First-principles data

r2SCAN run on rock-salt ScSe, +1% biaxial strain in the (001) plane (remark: without LO-TO splitting) finished: maximum zone-center phonon frequency (no LO-TO splitting) = 243 cm^-1
PBEsol run on ordered ZnS0.25Se0.25Te0.5 in #121 (remark: without LO-TO splitting) finished: maximum zone-center phonon frequency (no LO-TO splitting) = 279 cm^-1
PBEsol run on Au2PdIn in I-4m2 (remark: without LO-TO splitting) finished: maximum zone-center phonon frequency (no LO-TO splitting) = 158 cm^-1
PET-OMat-S (machine-learned potential) run on In2AlN2As in P3m1 (remark: without LO-TO splitting) finished: maximum zone-center phonon frequency (no LO-TO splitting) = 693 cm^-1
PBEsol run on PtZnC4N4 in #132 (remark: without LO-TO splitting) finished: maximum zone-center phonon frequency (no LO-TO splitting) = 2248 cm^-1
LDA run on HfPt2Si2 in #139 (remark: without LO-TO splitting) finished: maximum zone-center phonon frequency (no LO-TO splitting) = 592 cm^-1
PBEsol run on Sr2K2AsPO8 in #38 (remark: without LO-TO splitting) finished: maximum zone-center phonon frequency (no LO-TO splitting) = 1038 cm^-1
MACE-MPA-0 (machine-learned potential) run on TiCrNiAl in #216, -1.2% uniaxial strain along [001] (remark: without LO-TO splitting) finished: maximum zone-center phonon frequency (no LO-TO splitting) = 309 cm^-1